Simulation summary

Compound; Case; Functional; Remark; Result
the gas-phase dissociative electron attachment e⁻ + Sb(NH2)2 → Sb(NH2) + NH2⁻; -; CCSD(T)//ωB97X-D3(BJ); "not checked against measurements; a ground state's spin is unsure"; thermochemical threshold at 0 K 1.86 eV
InP (F-43m) with S on 3.7% of the P sites (7.3×10²⁰ cm⁻³); periodic array of neutral dopants, at the undoped r2SCAN+rVV10 lattice, no spin-orbit coupling; r²SCAN; "the same calculation in HSE06 missed its lab check; the sampled k-points may miss some valleys"; "electron optical effective mass 0.288 m₀; plasma energy E_p without background dielectric screening 1.87 eV"
reaction AlCpCl* → AlCl* + (Cp)* on Al/Ir-terminated IrAl(110); -; optB88-vdW//rev-vdW-DF2; this method puts whole depositions too far uphill; Δ_rE for separately adsorbed species 0.14 eV
amorphous Si₃N₄, surface groups: 4.3 NH₂/nm² + 4.3 NH/nm²; 1,2-ethanedithiol adsorbed, surface cell area 1.16 nm²; optB88-vdW//r2SCAN+rVV10; "not checked against measurements; one patch of a glass that a learned potential made; the slab has a lower form"; molecular adsorption energy (negative if bound) -0.89 eV
elementary step cyclo[CH₂CH₂CH₂CH₂CH]_ads → cyclo[CH₂CH₂CH₂CHCH]_ads + H_ads at the Si-terminated NiSi₂(111) surface; -; r2SCAN+rVV10//rev-vdW-DF2; not checked against measurements; Δ_rE for separately adsorbed species 0.35 eV
HI(a) + O(a) → OH(a) + I(a) on Co(0001); -; RPBE//rev-vdW-DF2; not checked against measurements; Δ_rE for separately adsorbed species -1.75 eV
clean Cu(111) surface; "reaction RuCp2 → C10H9Ru* + H* (by C-H scission; RuCp2 = bis(cyclopentadienyl)ruthenium) at a full inhibitor layer of butylphosphonic acid (bound by BuPO3H2 → PC4H10O3* + ½ H2; 5.4 per nm²), surface cell area 1.48 nm², p = 10 Pa"; transition-state theory on r2SCAN+rVV10; "not checked against measurements; a surface atom is drawn up, over an unknown barrier; an inhibitor lifts off the surface, over an unknown barrier; from a constrained structure, not a true saddle; includes a rearrangement of the surface; the final products' energy is unknown; the inhibitors move aside, over an unknown barrier; with estimated vibrations"; "log10 of the net turnover frequency in s⁻¹ at 150 °C, neglecting competing reactions -45.7; log10 of the net turnover frequency in s⁻¹ at 250 °C, neglecting competing reactions -36.9; log10 of the net turnover frequency in s⁻¹ at 350 °C, neglecting competing reactions -30.9"
gas-phase dissociative ionization e⁻ + GaMe2(iBu) → GaMe2⁺ + iBu + 2 e⁻; -; PBE0-D3(BJ)//ωB97X-D3(BJ); not checked against measurements; thermochemical threshold at 0 K 8.88 eV